formula & case & functional & remark & quadrupole coupling C_Q of ¹¹⁵In [MHz] \\
\hline
amorphous InGaZnO4 of low density (4.75 g/cm³) & In atom (bonded to 5 O; 3.91 Å from the defect) at an O vacancy holding one H (charge +1; as H on metal; the missing O was bonded to 2 In and 1 Ga; nearest metals Ga at 1.9 Å, In at 2.1 Å, In at 2.5 Å, Ga at 3.3 Å and In at 3.7 Å) & LAK on r2SCAN geometries & such values missed their lab check, which had only other elements; a learned potential made the glass; the sign means little, as η is near 1 & -227 \\